First-principles data

At the HSE06 level, F1 La1 Te1 (C2/m) shows a lattice parameter along the a axis of 7.605 angstrom, a b-axis lattice constant of 4.394 angstrom, a c lattice constant of 10.63 angstrom, a density of 5.498 g cm⁻³, a mean nearest-neighbor separation of 2.856 angstrom and an average bond length from La to its 6 closest atoms of 2.856 angstrom.

At the r2SCAN level, B1 Nb2 Ru6 (Fm-3m) shows a lattice parameter along the a axis of 7.902 angstrom, a density of 10.81 g cm⁻³ and a mean nearest-neighbor separation of 2.220 angstrom.

At the r2SCAN level, Ga2 La1 Pd1 Zn1 (F222) shows a lattice parameter along the a axis of 6.172 angstrom, a b-axis lattice constant of 6.213 angstrom, a c lattice constant of 10.23 angstrom, a density of 7.624 g cm⁻³, a mean nearest-neighbor separation of 2.692 angstrom and an average bond length from Zn to its 4 closest atoms of 2.545 angstrom.

According to PBEsol, Na1 Rb1 S1 (P4/nmm) has a lattice parameter along the a axis of 4.651 angstrom, a c lattice constant of 7.541 angstrom, a density of 2.861 g cm⁻³, a mean nearest-neighbor separation of 2.977 angstrom, a shortest bond length from Rb to its first coordination sphere of 3.315 angstrom and a longest Rb–X distance (X = first-shell neighbor) of 3.527 angstrom. As measured, it has a = 4.711, c = 7.56 Å (anti-PbFCl).

At the r2SCAN level, AlB2-type CaSi2 (P6/mmm) shows a lattice parameter along the a axis of 4.038 angstrom, a c lattice constant of 4.315 angstrom, a density of 2.623 g cm⁻³, a mean nearest-neighbor separation of 2.613 angstrom, a shortest bond length from Si to its first coordination sphere of 2.331 angstrom and a longest Si–X distance (X = first-shell neighbor) of 2.331 angstrom. Measurements on CaSi2 (C12, R-3m) find a density of 2.5 g/cm³.

According to HSE06, As3 Au4 P1 Sr4 (Imm2) (biaxially strained by -1.5% in the (001) plane) has a lattice parameter along the a axis of 6.068 angstrom, a b-axis lattice constant of 12.84 angstrom, a c lattice constant of 7.902 angstrom, a density of 7.521 g cm⁻³, a mean nearest-neighbor separation of 2.678 angstrom and a shortest bond length from As to its first coordination sphere of 2.496 angstrom.

At the r2SCAN+D3(BJ) level, Nb3 S8 W1 (C2/m) shows a lattice parameter along the a axis of 11.52 angstrom, a b-axis lattice constant of 6.655 angstrom, a c lattice constant of 8.230 angstrom, a density of 5.293 g cm⁻³, a mean nearest-neighbor separation of 2.444 angstrom and an angle β between the conventional lattice vectors a and c of 134.4 degrees.

At the HSE06 level, Cd1 Se2 Te2 Zn3 (Cm) (biaxially strained by +2.4% in the (001) plane) shows a lattice parameter along the a axis of 16.17 angstrom, a b-axis lattice constant of 4.362 angstrom, a c lattice constant of 7.318 angstrom, a density of 5.321 g cm⁻³, a mean nearest-neighbor separation of 2.557 angstrom and a shortest bond length from Cd to its first coordination sphere of 2.677 angstrom.